With HSE06, we obtain for manganese on the titanium site in L21 AlCu$_{2}$Ti (1/8 substitution) (remark: doubtful: it includes the strain energy of another functional's geometry) a substitution energy of 0.45 eV.
With HSE06, we obtain for Pt$_{4}$RhCuTi$_{6}$ (I4/mmm) a density of states within about 0.4 eV of the Fermi level of 0.771 states/eV per atom and an energy of mixing from Ti3RhPt2 and Ti3CuPt2 in the P4/mmm structure of -2.620 meV/atom.